First-principles data

* the transition state of the gas-phase ligand exchange Sn(CH3)4 + SiCl(CH3)3 → Sn(CH3)3Cl + Si(CH3)4, singlet path: ωB97X-D3(BJ) Si-C distance (forming bond) 2.16 Å, Mayer bond order of the forming Si-C bond 0.59
* reaction Ni(cyclo[CCHCHCHCH])* → Ni* + cyclo[CCHCHCHCH]* on Ni/Si-terminated NiSi(010) (axes b < a < c): RPBE//rev-vdW-DF2 (remark: this method puts whole depositions too far uphill) reaction energy for separately adsorbed reactants and products -0.02 eV
* hydroxylated SnO₂(110) surface of rutile carrying 4.7 terminal plus 4.7 bridging OH per nm², Cl atom (in Cl3Ti; bonded to Ti; one of 2 alike) of the adsorbed product of the step O-H* + TiCl4 → O-TiCl3* + HCl, coverage 0.78 per nm²: HSE06 ΔSCF on r2SCAN+rVV10 geometries (remark: not checked against measurements; the product may have lower forms) EB(Cl 2p3/2) − EB(Cl 2p3/2, Cl bonded to Ti in TiCl₄ gas) -2.78 eV
* H abstraction from adsorbed AlH₃(N(CH₃)₃) to give adsorbed AlH₂(N(CH₃)₃) and adsorbed H on Ru(0001) with 11.8 F nm⁻² preadsorbed, 1.02 nm² cell: harmonic transition-state theory on r2SCAN+rVV10//rev-vdW-DF2 (remark: the same calculation in rev-vdW-DF2 missed its lab check on clean surfaces' barriers; the saddle has no imaginary mode on a rigid slab; any barrier to entering the layer is left out; the saddle is mainly another motion than the bond's breaking; may be too fast, as any rise to the separated fragments isn't counted) log10 of the unblocked reaction probability per gas-surface encounter at 300 °C (no blocking by the layer) 0.0
* rutile (TiO₂), technetium dopant on a titanium site (Tc_{Ti}), charge +1, spin 1, about C2 symmetry, nucleus: Ti with 6 O at 1.91 to 2.07 Å, 3.63 Å from the atom with the most spin, mean of 2 alike: PBEsol on HSE06 geometries ∫(ρ↑ − ρ↓) dV over the atom's Voronoi cell 0.019 electrons
* Si vacancy near the interface of pseudomorphic Ge on Si(001), 7.5 Å into the Si from interface 1, at a site bonded to 4 Si: TASK (remark: one site in one model; the same calculation in HSE06 missed its lab check) effective electron correlation energy, U_eff, of the defect in charge state -1 0.04 eV
* amorphous In-Zn oxide (In:Zn = 1:2), Zn atom (bonded to 4 O at 1.98 to 2.06 Å), defect-free, quenched sample 6: r2SCAN meta-GGA (remark: such values missed their lab check; a learned potential made the glass) ⁶⁷Zn NQCC (C_Q) 15.8 MHz, EFG asymmetry parameter η 0.82
* ordered In₀.₅Ga₀.₅As, primary Ga recoil, CuAu-ordered zinc blende structure, bonded to 4 As, 144-atom cell at 0 K, kicked along [0.33 -1 -0.5], 25° from pointing at a bonded neighbour, on a line that passes 1.0 Å from the As atom 2.3 Å ahead, one trajectory after a recoil of 11.9 eV: r2SCAN molecular dynamics PKA displacement at t = 6.96 fs 0.40 Å, PKA displacement at t = 8.99 fs 0.51 Å, PKA displacement at t = 13.29 fs 0.73 Å, PKA displacement at t = 18.23 fs 0.94 Å, PKA displacement at t = 27.94 fs 1.22 Å, PKA displacement at t = 40.45 fs 1.50 Å
* low-cristobalite SiO₂ (101) facet terminated by single silanols at 4.9/nm², N atom (in C9H17N2O3Zr; bonded to 2 C and Zr; one of 2 alike) of the adsorbed product of the step O-Zr(C5H5)(NMe2)2* + O3 → O-Zr(NMe2)2(C5H5O3)* (earlier: ZrCp(NMe2)3 binds at O-H and loses NMe2 as HNMe2), coverage 0.61 per nm²: r2SCAN ΔSCF on r2SCAN+rVV10 geometries (remark: not checked against measurements; the product may have lower forms) nitrogen 1s core-level binding-energy shift relative to gas-phase CpZr(NMe2)3 N bonded to 2 C and Zr, averaged over 3 atoms 0.47 eV, initial-state part of the N 1s shift (relative to N bonded to 2 C and Zr in gaseous ZrCp(NMe2)3, a mean over 3 such atoms) 1.05 eV, final-state (screening) part of the N 1s shift (relative to N bonded to 2 C and Zr in gaseous ZrCp(NMe2)3, a mean over 3 such atoms) -0.58 eV
* a-In-Zn-O (cation ratio In:Zn = 5:1), In atom (bonded to 5 O; 3.15 Å from the defect) at interstitial H (charge +1; as a hydroxyl; nearest metals In at 2.6 Å, In at 2.8 Å, In at 2.9 Å, In at 2.9 Å and In at 3.1 Å): LAK on r2SCAN geometries (remark: such values missed their lab check, which had only other elements; a learned potential made the glass) ¹¹⁵In quadrupolar coupling constant C_Q -191 MHz
* amorphous In-Ga-Zn oxide (In:Ga:Zn = 1:1:4), O atom (bonded to 1 In, 1 Ga and 1 Zn; 3.12 Å from the defect) at an O vacancy holding one H (charge +1; as H on metal; the missing O was bonded to 1 In, 1 Ga and 2 Zn; nearest metals Ga at 1.8 Å, Zn at 2.0 Å, In at 2.5 Å, Zn at 2.6 Å and Ga at 3.2 Å): LAK on r2SCAN geometries (remark: such values missed their lab check; a learned potential made the glass) ¹⁷O quadrupole coupling constant (C_Q) 4.37 MHz
* monoclinic HfO₂(010) sandwiched between Mo(110) electrodes with 5.6 additional O atoms/nm², O atom (bonded to 3 Hf at 2.04 to 2.13 Å; 2.6 Å from the defect's centre; 3.8 Å into the monoclinic HfO2(010) from the electrode's outer plane) at interstitial H (1.6 Å into the monoclinic HfO2(010) from the electrode's outer plane) in a stack: PBEsol ΔSCF on r2SCAN geometries (remark: atoms' shifts narrowly missed their lab check; one small model of the interface) O 1s core-level shift (CLS) referenced to the same atom in the defect-free cell -0.11 eV, O 1s chemical shift due to initial-state effects, relative to the same atom in the defect-free system -0.16 eV, O 1s chemical shift due to final-state effects, relative to the same atom in the defect-free system 0.05 eV